Relaxed structures from a DFT study of Pt(MeCp)Me3 adsorbed on bare β-Si3N4(0001)

They can include metastable forms and reference structures, such as a clean host or a free molecule. Learned potentials proposed many of the starting structures, and made any amorphous part.

A slab (C9H34N60PtSi45), relaxed in r2SCAN+rVV10 with the first 60 atoms held:
149
Lattice="13.1581 0 0 -6.5791 11.3953 0 0 0 28" pbc="T T F"
H 10.907 0.976 5
H 6.859 1.361 5
H 1.971 1.461 5
H 4.328 4.775 5
H 0.28 5.159 5
H 8.55 5.26 5
H -2.251 8.573 5
H 6.859 8.957 5
H 1.971 9.058 5
H 4.546 1.866 5.36
H -0.657 2.727 5.36
H 9.268 3.005 5.359
H -2.033 5.664 5.36
H 5.922 6.525 5.36
H 2.689 6.803 5.359
H 4.546 9.463 5.36
H -0.657 10.323 5.36
H -3.89 10.602 5.359
N 8.772 0 6.197
Si 10.487 0.212 6.197
Si 7.731 1.379 6.197
Si 1.52 2.207 6.197
N -0.203 2.392 6.197
N 4.609 2.426 6.197
N 8.752 2.779 6.197
N 2.193 3.798 6.197
Si 3.908 4.011 6.197
Si 1.152 5.177 6.197
Si 8.099 6.006 6.197
N -1.97 6.225 6.197
N 6.376 6.191 6.197
N 2.173 6.577 6.197
N -4.386 7.597 6.197
Si -2.672 7.809 6.197
Si 7.731 8.975 6.197
Si 1.52 9.804 6.197
N -0.203 9.989 6.197
N 4.609 10.023 6.197
N -4.406 10.375 6.197
N 4.386 0 7.649
N 10.985 1.02 7.649
N 1.97 1.372 7.649
N 6.782 1.406 7.649
Si 5.059 1.591 7.649
Si -1.152 2.42 7.649
Si 9.251 3.586 7.649
N -2.193 3.799 7.649
N 4.406 4.818 7.649
N 0.203 5.205 7.649
N 8.549 5.171 7.649
Si -1.52 5.389 7.649
Si 5.427 6.218 7.649
Si 2.672 7.384 7.649
N 4.386 7.597 7.649
N -2.173 8.617 7.649
N 1.97 8.969 7.649
N 6.782 9.003 7.649
Si 5.059 9.188 7.649
Si -1.152 10.017 7.649
Si -3.908 11.183 7.649
Si 10.483 0.191 9.061
Si 7.732 1.402 9.122
Si 1.484 2.21 9.067
N -0.228 2.375 9.107
N 4.633 2.405 9.113
N 8.732 2.817 9.108
N 2.194 3.796 9.126
Si 3.922 3.979 9.067
Si 1.168 5.201 9.067
Si 8.072 6.002 9.072
N -1.92 6.225 9.115
N 6.348 6.154 9.115
N 2.168 6.605 9.105
N -4.38 7.6 9.118
Si -2.654 7.784 9.07
Si 7.745 8.995 9.064
Si 1.501 9.798 9.107
N -0.236 9.953 9.128
N 4.642 10.015 9.104
N -4.421 10.414 9.113
N 2.185 11.388 9.11
N 10.916 1.05 10.502
N 1.999 1.432 10.541
N 4.323 4.824 10.537
N 0.226 5.127 10.533
N 8.62 5.243 10.533
N 6.801 8.9 10.521
N 6.792 1.329 10.585
Si 5.085 1.58 10.63
Si -1.185 2.416 10.62
Si 9.24 3.578 10.646
N -2.196 3.807 10.581
Si -1.506 5.372 10.631
Si 5.406 6.204 10.636
Si 2.677 7.395 10.618
N 4.391 7.598 10.601
N -2.258 8.631 10.561
N 1.996 8.994 10.564
Si 5.069 9.191 10.624
Si -1.177 10.016 10.61
Si -3.938 11.206 10.63
N -2.212 11.385 10.652
Si 10.425 0.017 11.745
Si 1.303 2.345 11.786
Si 3.827 3.784 11.772
Si 1.357 5.239 11.778
Si 7.902 6.108 11.789
Si -2.734 7.544 11.773
Si 7.922 9.033 11.768
Si 7.796 1.495 12.03
N -0.273 2.384 12.042
N 4.555 2.383 12.024
N 8.707 2.857 12.025
N 6.323 6.153 12.05
N 2.229 6.554 12.015
Si 1.556 9.797 12.028
N -0.176 9.883 12.02
N 4.678 10.053 12.006
N -4.473 10.42 12.024
N 8.791 0.03 12.15
N -1.909 6.202 12.051
N 8.75 7.576 12.249
N 2.16 3.781 12.268
H -2.884 9.937 13.225
H 3.179 9.003 13.537
H 6.372 2.476 13.602
C 6.834 1.483 13.712
C 2.084 9.033 13.656
H 4.759 0.692 13.778
H 1.748 8.024 13.873
Pt -0.405 9.83 14.032
C -2.408 9.539 14.125
C 5.764 0.573 14.166
H -2.554 8.463 14.265
H 1.952 9.715 14.513
C 7.827 1.402 14.823
H 8.754 1.963 14.808
H -2.823 10.05 14.995
H -0.346 7.736 15.435
C 6.111 0.035 15.466
C 7.441 0.551 15.803
C -0.376 8.764 15.815
H -1.2 11.19 16.23
H -1.259 8.891 16.439
H 0.522 8.966 16.397
C 8.191 0.195 17.039
H 2.003 10.569 16.993
H 9.038 0.864 17.185
H 7.55 0.248 17.923

A slab (C9H34N60PtSi45), relaxed in r2SCAN+rVV10 with the first 60 atoms held:
149
Lattice="13.1581 0 0 -6.5791 11.3953 0 0 0 28" pbc="T T F"
H 10.907 0.976 5
H 6.859 1.361 5
H 1.971 1.461 5
H 4.328 4.775 5
H 0.28 5.159 5
H 8.55 5.26 5
H -2.251 8.573 5
H 6.859 8.957 5
H 1.971 9.058 5
H 4.546 1.866 5.36
H -0.657 2.727 5.36
H 9.268 3.005 5.359
H -2.033 5.664 5.36
H 5.922 6.525 5.36
H 2.689 6.803 5.359
H 4.546 9.463 5.36
H -0.657 10.323 5.36
H -3.89 10.602 5.359
N 8.772 0 6.197
Si 10.487 0.212 6.197
Si 7.731 1.379 6.197
Si 1.52 2.207 6.197
N -0.203 2.392 6.197
N 4.609 2.426 6.197
N 8.752 2.779 6.197
N 2.193 3.798 6.197
Si 3.908 4.011 6.197
Si 1.152 5.177 6.197
Si 8.099 6.006 6.197
N -1.97 6.225 6.197
N 6.376 6.191 6.197
N 2.173 6.577 6.197
N -4.386 7.597 6.197
Si -2.672 7.809 6.197
Si 7.731 8.975 6.197
Si 1.52 9.804 6.197
N -0.203 9.989 6.197
N 4.609 10.023 6.197
N -4.406 10.375 6.197
N 4.386 0 7.649
N 10.985 1.02 7.649
N 1.97 1.372 7.649
N 6.782 1.406 7.649
Si 5.059 1.591 7.649
Si -1.152 2.42 7.649
Si 9.251 3.586 7.649
N -2.193 3.799 7.649
N 4.406 4.818 7.649
N 0.203 5.205 7.649
N 8.549 5.171 7.649
Si -1.52 5.389 7.649
Si 5.427 6.218 7.649
Si 2.672 7.384 7.649
N 4.386 7.597 7.649
N -2.173 8.617 7.649
N 1.97 8.969 7.649
N 6.782 9.003 7.649
Si 5.059 9.188 7.649
Si -1.152 10.017 7.649
Si -3.908 11.183 7.649
N 8.778 0.006 9.103
Si 10.499 0.19 9.065
Si 7.746 1.4 9.08
Si 1.486 2.204 9.068
N -0.231 2.379 9.11
N 4.645 2.414 9.114
N 8.739 2.819 9.109
N 2.179 3.791 9.115
Si 3.906 3.98 9.061
Si 1.151 5.193 9.109
Si 8.075 6.015 9.065
N -1.937 6.223 9.104
N 6.346 6.161 9.112
N 2.163 6.599 9.117
N -4.378 7.604 9.115
Si -2.65 7.804 9.113
Si 7.752 8.998 9.062
Si 1.497 9.812 9.091
N -0.229 9.961 9.114
N 4.646 10.014 9.108
N -4.411 10.412 9.114
N 10.938 1.04 10.521
N 2.011 1.425 10.539
N 4.291 4.839 10.523
N 8.584 5.235 10.534
N 6.8 8.912 10.511
N 2.038 9.033 10.526
N 6.823 1.336 10.552
Si 5.097 1.577 10.634
Si -1.167 2.418 10.628
Si 9.222 3.603 10.634
N 10.95 3.801 10.606
N 0.217 5.173 10.582
Si -1.515 5.362 10.558
Si 5.392 6.189 10.626
Si 2.679 7.434 10.568
N 4.385 7.596 10.617
N -2.201 8.593 10.599
Si 5.082 9.185 10.623
Si -1.144 10.01 10.631
Si -3.911 11.199 10.637
N -2.191 11.388 10.63
Si 3.856 3.759 11.747
Si 7.851 6.16 11.747
Si 7.956 1.452 11.832
Si 1.352 2.379 11.773
Si 7.909 9.043 11.773
Si 3.903 11.386 11.764
N -0.232 2.433 12.034
N 4.654 2.4 12.036
N 8.738 2.846 12.044
N 6.279 6.108 12.048
N -2.024 6.22 11.965
N 2.05 6.68 11.991
Si -2.699 7.784 12.047
Si 1.516 9.796 11.99
N -0.137 9.992 11.985
N 4.718 10.027 12.029
N -4.429 10.399 12.028
Si 1.123 5.232 12.062
N 8.84 0.018 12.187
N 2.211 3.807 12.204
N 8.686 7.575 12.211
H -2.285 5.568 12.698
H 6.63 1.31 13.251
C 2.154 7.303 13.328
C 2.107 8.849 13.5
C -2.347 8.598 13.67
H 3.099 9.245 13.723
H -2.812 9.587 13.653
C 0.493 5.458 13.844
H 3.09 6.97 13.81
H -1.254 8.527 13.822
H -0.561 5.32 14.067
Pt -0.574 10.364 14.066
C 6.856 0.777 14.222
C 0.987 6.825 14.151
H 7.921 0.776 14.443
H 1.047 4.697 14.406
H -2.794 8.032 14.491
C 1.14 9.096 14.64
H 6.322 1.406 14.938
C 0.519 7.808 14.948
H 1.487 9.72 15.46
H -0.261 7.688 15.689
C -1.121 10.583 16.03
H -1.942 11.306 16.085
H -1.481 9.633 16.436
H -0.312 10.947 16.669

A slab (C9H34N60PtSi45), relaxed in r2SCAN+rVV10 with the first 60 atoms held:
149
Lattice="13.1581 0 0 -6.5791 11.3953 0 0 0 28" pbc="T T F"
H 10.907 0.976 5
H 6.859 1.361 5
H 1.971 1.461 5
H 4.328 4.775 5
H 0.28 5.159 5
H 8.55 5.26 5
H -2.251 8.573 5
H 6.859 8.957 5
H 1.971 9.058 5
H 4.546 1.866 5.36
H -0.657 2.727 5.36
H 9.268 3.005 5.359
H -2.033 5.664 5.36
H 5.922 6.525 5.36
H 2.689 6.803 5.359
H 4.546 9.463 5.36
H -0.657 10.323 5.36
H -3.89 10.602 5.359
N 8.772 0 6.197
Si 10.487 0.212 6.197
Si 7.731 1.379 6.197
Si 1.52 2.207 6.197
N -0.203 2.392 6.197
N 4.609 2.426 6.197
N 8.752 2.779 6.197
N 2.193 3.798 6.197
Si 3.908 4.011 6.197
Si 1.152 5.177 6.197
Si 8.099 6.006 6.197
N -1.97 6.225 6.197
N 6.376 6.191 6.197
N 2.173 6.577 6.197
N -4.386 7.597 6.197
Si -2.672 7.809 6.197
Si 7.731 8.975 6.197
Si 1.52 9.804 6.197
N -0.203 9.989 6.197
N 4.609 10.023 6.197
N -4.406 10.375 6.197
N 4.386 0 7.649
N 10.985 1.02 7.649
N 1.97 1.372 7.649
N 6.782 1.406 7.649
Si 5.059 1.591 7.649
Si -1.152 2.42 7.649
Si 9.251 3.586 7.649
N -2.193 3.799 7.649
N 4.406 4.818 7.649
N 0.203 5.205 7.649
N 8.549 5.171 7.649
Si -1.52 5.389 7.649
Si 5.427 6.218 7.649
Si 2.672 7.384 7.649
N 4.386 7.597 7.649
N -2.173 8.617 7.649
N 1.97 8.969 7.649
N 6.782 9.003 7.649
Si 5.059 9.188 7.649
Si -1.152 10.017 7.649
Si -3.908 11.183 7.649
Si 3.909 3.99 9.048
Si 10.474 0.185 9.062
Si 7.736 1.396 9.122
Si 1.473 2.2 9.075
N -0.237 2.372 9.117
N 4.612 2.417 9.097
N 8.728 2.812 9.105
Si 1.159 5.205 9.072
Si 8.088 6.004 9.074
N -1.937 6.224 9.108
N 6.363 6.166 9.102
N 2.181 6.59 9.098
N -4.378 7.603 9.121
Si -2.652 7.796 9.085
Si 7.747 8.994 9.069
Si 1.493 9.78 9.123
N -0.242 9.958 9.128
N 4.65 10.017 9.104
N -4.414 10.416 9.119
N 2.177 11.374 9.117
N 2.186 3.793 9.158
N 10.887 1.038 10.507
N 4.361 4.848 10.481
N 0.186 5.138 10.522
N 8.616 5.233 10.535
N 6.819 8.923 10.538
N 1.98 1.416 10.561
N 6.779 1.358 10.569
Si 5.098 1.588 10.552
Si -1.229 2.404 10.617
N 10.928 3.795 10.585
Si -1.557 5.367 10.623
Si 5.444 6.233 10.617
Si 2.711 7.381 10.598
N 4.415 7.609 10.594
N -2.26 8.648 10.569
N 1.989 8.952 10.57
Si 5.081 9.211 10.633
Si -1.143 10.018 10.644
Si -3.93 11.191 10.642
N 4.372 0.024 10.681
Si 9.203 3.552 10.667
Si 3.682 4.004 11.741
Si 10.393 0.002 11.759
Si 1.235 2.307 11.788
Si 1.261 5.218 11.801
Si 7.92 6.113 11.791
Si -2.692 7.59 11.835
Si -5.213 9.034 11.788
N 4.493 2.566 11.907
N 2.358 6.382 11.95
N 8.656 2.824 12.037
N -1.904 6.207 12.039
N 6.335 6.154 12.041
N -0.167 9.912 12.015
N 4.684 10.062 12.011
Si 7.743 1.451 12.078
N -0.333 2.373 12.053
Si 1.525 9.749 12.06
N -4.404 10.401 12.06
N 2.19 11.392 12.174
N 2.073 3.75 12.299
N 8.764 7.573 12.257
H 4.212 2.014 12.707
H 4.674 0.314 12.973
H -2.655 9.276 13.3
H 3.058 8.403 13.468
C 6.565 1.349 13.552
C 2.076 8.857 13.615
C 5.321 0.549 13.822
H -1.555 7.891 13.902
H 1.404 8.05 13.924
C -1.982 8.885 14.089
Pt -0.429 10.147 14.12
H 2.199 9.578 14.432
C 6.571 2.32 14.518
H 7.313 3.108 14.57
H 2.622 0.509 14.712
C 4.632 1.188 14.986
H -2.558 8.866 15.015
C 5.398 2.236 15.374
C 3.331 0.718 15.521
H -3.136 11.172 16.069
H 2.891 1.448 16.199
H 5.177 2.911 16.191
C -0.381 10.21 16.164
H 0.249 9.377 16.498
H 0.069 11.15 16.496
H -1.355 10.108 16.646

A slab (C9H34N60PtSi45), relaxed in r2SCAN+rVV10 with the first 60 atoms held:
149
Lattice="13.1581 0 0 -6.5791 11.3953 0 0 0 28" pbc="T T F"
H 10.907 0.976 5
H 6.859 1.361 5
H 1.971 1.461 5
H 4.328 4.775 5
H 0.28 5.159 5
H 8.55 5.26 5
H -2.251 8.573 5
H 6.859 8.957 5
H 1.971 9.058 5
H 4.546 1.866 5.36
H -0.657 2.727 5.36
H 9.268 3.005 5.359
H -2.033 5.664 5.36
H 5.922 6.525 5.36
H 2.689 6.803 5.359
H 4.546 9.463 5.36
H -0.657 10.323 5.36
H -3.89 10.602 5.359
N 8.772 0 6.197
Si 10.487 0.212 6.197
Si 7.731 1.379 6.197
Si 1.52 2.207 6.197
N -0.203 2.392 6.197
N 4.609 2.426 6.197
N 8.752 2.779 6.197
N 2.193 3.798 6.197
Si 3.908 4.011 6.197
Si 1.152 5.177 6.197
Si 8.099 6.006 6.197
N -1.97 6.225 6.197
N 6.376 6.191 6.197
N 2.173 6.577 6.197
N -4.386 7.597 6.197
Si -2.672 7.809 6.197
Si 7.731 8.975 6.197
Si 1.52 9.804 6.197
N -0.203 9.989 6.197
N 4.609 10.023 6.197
N -4.406 10.375 6.197
N 4.386 0 7.649
N 10.985 1.02 7.649
N 1.97 1.372 7.649
N 6.782 1.406 7.649
Si 5.059 1.591 7.649
Si -1.152 2.42 7.649
Si 9.251 3.586 7.649
N -2.193 3.799 7.649
N 4.406 4.818 7.649
N 0.203 5.205 7.649
N 8.549 5.171 7.649
Si -1.52 5.389 7.649
Si 5.427 6.218 7.649
Si 2.672 7.384 7.649
N 4.386 7.597 7.649
N -2.173 8.617 7.649
N 1.97 8.969 7.649
N 6.782 9.003 7.649
Si 5.059 9.188 7.649
Si -1.152 10.017 7.649
Si -3.908 11.183 7.649
N 8.771 0.014 9.127
Si 10.501 0.2 9.108
Si 7.741 1.407 9.076
Si 1.515 2.197 9.119
N -0.209 2.371 9.105
N 4.647 2.407 9.117
N 8.752 2.81 9.11
N 2.206 3.791 9.107
Si 3.926 3.98 9.064
Si 1.175 5.187 9.06
Si 8.07 6.009 9.066
N -1.93 6.221 9.11
N 6.349 6.16 9.107
N 2.149 6.618 9.107
N 8.768 7.595 9.111
Si -2.667 7.791 9.071
Si 7.735 9 9.1
Si 1.485 9.819 9.064
N -0.242 9.973 9.117
N 4.627 10.017 9.09
N -4.429 10.421 9.133
N 4.325 4.849 10.513
N 0.241 5.12 10.525
N 8.601 5.213 10.525
N -2.271 8.635 10.549
N 6.767 8.904 10.523
N 2.016 9.053 10.525
Si 5.056 9.135 10.526
N 10.991 0.992 10.576
N 6.811 1.333 10.552
N 1.963 1.439 10.618
Si 5.073 1.584 10.649
Si -1.15 2.408 10.566
Si 9.26 3.602 10.621
N -2.174 3.792 10.591
Si -1.482 5.385 10.62
Si 5.411 6.205 10.62
Si 2.637 7.425 10.621
N 4.36 7.579 10.598
Si -1.185 10.01 10.647
N 4.347 0.002 10.661
Si -3.962 11.204 10.665
Si 1.395 5.303 11.748
Si 7.97 1.448 11.793
Si 3.865 3.818 11.763
Si 7.926 6.128 11.778
Si -2.728 7.535 11.756
Si 1.346 10.012 11.755
N 4.523 9.99 11.908
N -0.212 2.367 12.04
N 4.674 2.462 12.025
N 8.789 2.809 12.029
N -1.897 6.189 12.033
N 6.34 6.161 12.023
N 2.132 6.695 12.045
Si 7.657 8.942 12.016
N -0.233 9.992 12.032
N -4.63 10.401 12.033
Si 10.596 0.204 12.073
Si 1.499 2.222 12.108
N 2.202 3.877 12.192
N 8.786 7.548 12.201
N 8.796 0.013 12.271
H 4.253 9.349 12.643
H 11.237 3.193 12.957
C -1.149 2.46 13.208
H 3.274 1.091 13.437
C 11.349 1.097 13.546
C 6.763 9.043 13.619
C 2.328 1.576 13.665
H 5.693 8.95 13.733
Pt -5.684 10.951 13.83
H 10.46 1.367 14.14
H 2.544 2.488 14.232
H 7.243 8.414 14.372
H 1.808 1.035 14.494
C -0.499 2.814 14.505
C 12.31 0.502 14.627
H -0.198 3.826 14.752
C -0.39 1.755 15.322
H 5.236 11.177 15.281
H -4.704 9.559 15.729
C -5.36 10.426 15.795
H 6.885 10.155 16.324
H -4.845 11.221 16.327
C 0.128 1.834 16.723
H 1.214 1.727 16.77
H -0.113 2.808 17.149
H -0.301 1.06 17.361

A slab (C9H34N60PtSi45), relaxed in r2SCAN+rVV10 with the first 60 atoms held:
149
Lattice="13.1581 0 0 -6.5791 11.3953 0 0 0 28" pbc="T T F"
H 10.907 0.976 5
H 6.859 1.361 5
H 1.971 1.461 5
H 4.328 4.775 5
H 0.28 5.159 5
H 8.55 5.26 5
H -2.251 8.573 5
H 6.859 8.957 5
H 1.971 9.058 5
H 4.546 1.866 5.36
H -0.657 2.727 5.36
H 9.268 3.005 5.359
H -2.033 5.664 5.36
H 5.922 6.525 5.36
H 2.689 6.803 5.359
H 4.546 9.463 5.36
H -0.657 10.323 5.36
H -3.89 10.602 5.359
N 8.772 0 6.197
Si 10.487 0.212 6.197
Si 7.731 1.379 6.197
Si 1.52 2.207 6.197
N -0.203 2.392 6.197
N 4.609 2.426 6.197
N 8.752 2.779 6.197
N 2.193 3.798 6.197
Si 3.908 4.011 6.197
Si 1.152 5.177 6.197
Si 8.099 6.006 6.197
N -1.97 6.225 6.197
N 6.376 6.191 6.197
N 2.173 6.577 6.197
N -4.386 7.597 6.197
Si -2.672 7.809 6.197
Si 7.731 8.975 6.197
Si 1.52 9.804 6.197
N -0.203 9.989 6.197
N 4.609 10.023 6.197
N -4.406 10.375 6.197
N 4.386 0 7.649
N 10.985 1.02 7.649
N 1.97 1.372 7.649
N 6.782 1.406 7.649
Si 5.059 1.591 7.649
Si -1.152 2.42 7.649
Si 9.251 3.586 7.649
N -2.193 3.799 7.649
N 4.406 4.818 7.649
N 0.203 5.205 7.649
N 8.549 5.171 7.649
Si -1.52 5.389 7.649
Si 5.427 6.218 7.649
Si 2.672 7.384 7.649
N 4.386 7.597 7.649
N -2.173 8.617 7.649
N 1.97 8.969 7.649
N 6.782 9.003 7.649
Si 5.059 9.188 7.649
Si -1.152 10.017 7.649
Si -3.908 11.183 7.649
Si 10.495 0.186 9.065
Si 7.749 1.397 9.068
Si 1.489 2.214 9.065
N -0.233 2.361 9.11
N 4.649 2.424 9.108
N 8.739 2.817 9.111
N 2.181 3.801 9.112
Si 3.906 3.988 9.066
Si 1.15 5.211 9.118
Si 8.066 6.009 9.066
N -1.937 6.22 9.1
N 6.344 6.165 9.11
N 2.161 6.621 9.14
N 8.767 7.601 9.124
Si -2.66 7.787 9.065
Si 7.744 9.008 9.071
Si 1.491 9.788 9.097
N -0.231 9.952 9.115
N 4.646 10.012 9.112
N -4.42 10.418 9.113
N 2.194 11.385 9.121
N 10.9 1.042 10.528
N 6.815 1.328 10.535
N 2.021 1.435 10.527
N 4.307 4.839 10.532
N 8.602 5.238 10.528
N -2.272 8.652 10.527
N 6.801 8.94 10.542
N 4.388 0.011 10.591
Si 5.084 1.591 10.632
Si -1.166 2.412 10.629
Si 9.251 3.615 10.629
N -2.193 3.798 10.59
N 0.225 5.172 10.583
Si -1.505 5.383 10.61
Si 5.405 6.191 10.625
N 4.383 7.593 10.636
N 2.021 9.023 10.58
Si 5.068 9.179 10.626
Si -1.167 10.019 10.636
Si -3.903 11.217 10.628
Si 2.66 7.379 10.678
Si 10.431 0.003 11.767
Si 7.952 1.484 11.775
Si 1.343 2.365 11.769
Si 3.84 3.759 11.753
Si 7.924 6.159 11.773
Si -2.761 7.607 11.755
Si -5.225 9.09 11.789
Si 1.348 9.906 11.882
N -0.241 2.35 12.032
N 4.675 2.419 12.032
N 8.753 2.844 12.04
N 6.347 6.146 12.016
N -2.058 6.194 11.984
N -0.254 9.936 12.037
N 4.631 10.018 12.027
N -4.397 10.435 12.04
Si 1.144 5.25 12.065
N 2.12 6.615 12.112
N 8.762 0.028 12.238
N 2.198 3.782 12.211
N 8.736 7.623 12.261
H 2.956 9.147 12.996
H 4.626 7.56 13.098
H -0.85 4.737 13.385
C 0.11 5.199 13.649
H -0.558 7.371 13.676
H 1.165 9.179 13.739
C 2.253 9.015 13.847
H 4.636 5.997 13.928
C 4.384 7.058 14.026
C -0.076 6.567 14.208
Pt 2.381 7.088 14.344
H 2.604 9.717 14.604
H 1.051 3.438 14.73
C 0.765 4.479 14.772
H 4.948 7.488 14.852
C 0.338 6.591 15.515
C 0.864 5.272 15.877
H 0.187 7.407 16.208
H 3.607 8.497 16.205
C 2.94 7.636 16.255
H 3.503 6.804 16.686
H 2.102 7.882 16.903
H 1.728 3.86 17.228
C 1.297 4.861 17.241
H 2.025 5.549 17.671
H 0.437 4.848 17.916

A slab (C9H34N60PtSi45), relaxed in r2SCAN+rVV10 with the first 60 atoms held:
149
Lattice="13.1581 0 0 -6.5791 11.3953 0 0 0 28" pbc="T T F"
H 10.907 0.976 5
H 6.859 1.361 5
H 1.971 1.461 5
H 4.328 4.775 5
H 0.28 5.159 5
H 8.55 5.26 5
H -2.251 8.573 5
H 6.859 8.957 5
H 1.971 9.058 5
H 4.546 1.866 5.36
H -0.657 2.727 5.36
H 9.268 3.005 5.359
H -2.033 5.664 5.36
H 5.922 6.525 5.36
H 2.689 6.803 5.359
H 4.546 9.463 5.36
H -0.657 10.323 5.36
H -3.89 10.602 5.359
N 8.772 0 6.197
Si 10.487 0.212 6.197
Si 7.731 1.379 6.197
Si 1.52 2.207 6.197
N -0.203 2.392 6.197
N 4.609 2.426 6.197
N 8.752 2.779 6.197
N 2.193 3.798 6.197
Si 3.908 4.011 6.197
Si 1.152 5.177 6.197
Si 8.099 6.006 6.197
N -1.97 6.225 6.197
N 6.376 6.191 6.197
N 2.173 6.577 6.197
N -4.386 7.597 6.197
Si -2.672 7.809 6.197
Si 7.731 8.975 6.197
Si 1.52 9.804 6.197
N -0.203 9.989 6.197
N 4.609 10.023 6.197
N -4.406 10.375 6.197
N 4.386 0 7.649
N 10.985 1.02 7.649
N 1.97 1.372 7.649
N 6.782 1.406 7.649
Si 5.059 1.591 7.649
Si -1.152 2.42 7.649
Si 9.251 3.586 7.649
N -2.193 3.799 7.649
N 4.406 4.818 7.649
N 0.203 5.205 7.649
N 8.549 5.171 7.649
Si -1.52 5.389 7.649
Si 5.427 6.218 7.649
Si 2.672 7.384 7.649
N 4.386 7.597 7.649
N -2.173 8.617 7.649
N 1.97 8.969 7.649
N 6.782 9.003 7.649
Si 5.059 9.188 7.649
Si -1.152 10.017 7.649
Si -3.908 11.183 7.649
Si 10.497 0.182 9.067
Si 7.752 1.385 9.066
Si 1.484 2.207 9.071
N -0.236 2.36 9.115
N 4.648 2.414 9.108
N 8.734 2.814 9.109
N 2.193 3.796 9.124
Si 3.924 3.982 9.069
Si 1.167 5.201 9.067
Si 8.071 6.008 9.071
N -1.921 6.218 9.119
N 6.349 6.156 9.112
N 2.159 6.611 9.1
N -4.378 7.598 9.121
Si -2.647 7.788 9.08
Si 7.747 8.994 9.066
Si 1.489 9.78 9.129
N -0.237 9.957 9.138
N 4.653 10.013 9.108
N -4.42 10.41 9.106
N 2.198 11.378 9.117
N 10.896 1.031 10.534
N 6.811 1.3 10.528
N 2.014 1.422 10.537
N 4.334 4.819 10.537
N 0.227 5.105 10.535
N 8.604 5.239 10.542
N 6.808 8.906 10.53
N 4.379 0.005 10.605
Si 5.093 1.584 10.621
Si -1.185 2.402 10.634
Si 9.237 3.603 10.635
N 10.955 3.797 10.6
Si -1.502 5.372 10.638
Si 5.402 6.205 10.631
Si 2.668 7.401 10.613
N 4.384 7.596 10.581
N -2.247 8.638 10.558
N 1.96 8.997 10.609
Si 5.076 9.176 10.623
Si -3.916 11.195 10.618
Si -1.158 10.024 10.663
Si 7.968 1.44 11.761
Si 1.321 2.312 11.795
Si 3.877 3.765 11.781
Si 1.386 5.182 11.763
Si 7.906 6.147 11.787
Si -2.696 7.582 11.805
Si -5.213 9.04 11.77
Si 3.84 11.367 11.771
N -0.257 2.369 12.042
N 4.684 2.41 12.026
N 8.721 2.83 12.029
N -1.91 6.205 12.048
N 6.326 6.182 12.041
N 2.273 6.487 11.973
N 4.655 10.007 12.018
N -4.425 10.408 12.017
Si 1.436 9.755 12.111
N -0.252 9.94 12.115
N 8.762 0.002 12.225
N 8.772 7.586 12.249
N 2.2 3.735 12.263
H 4.18 0.149 12.892
H 2.725 8.113 13.335
H 0.221 7.321 13.496
C 1.945 8.81 13.669
C -2.236 11.385 13.943
C 0.74 8.039 14.113
Pt -0.997 9.791 14.196
H 4.858 0.853 14.371
H -2.225 7.554 14.469
H -3.403 8.924 14.508
H 4.461 9.939 14.531
H -3.186 11.224 14.452
H 3.428 11.352 14.621
C -2.456 8.54 14.884
C 2.409 9.491 14.925
C 3.605 10.362 15.057
C 0.571 8.229 15.459
H -2.502 8.463 15.97
C 1.609 9.108 15.951
H -0.146 7.711 16.08
H 3.854 10.508 16.109
C -1.155 10.437 16.156
H -0.378 11.202 16.22
H -2.126 10.885 16.353
H -0.959 9.658 16.888
H 1.723 9.416 16.981
